Simulation summary

Electrons in La1 S6 Y3 in #11 was studied in r2SCAN + spin-orbit coupling, where its Seebeck coefficient at 900 K and a carrier concentration of 1e+18 cm⁻³ equals -598 uV/K, its Seebeck coefficient at 900 K and a carrier concentration of 1e+19 cm⁻³ equals -401 uV/K, its Seebeck coefficient at 900 K and a carrier concentration of 1e+20 cm⁻³ equals -207 uV/K and its Seebeck coefficient at 900 K and a carrier concentration of 1e+21 cm⁻³ equals -56 uV/K.